DFT results

* trigonal Al3B3N3SbP2 (No. 157): RPA@r2SCAN ΔH_mix relative to AlBNP (P3m1) and AlBNSb (P3m1) 2.592 meV atom⁻¹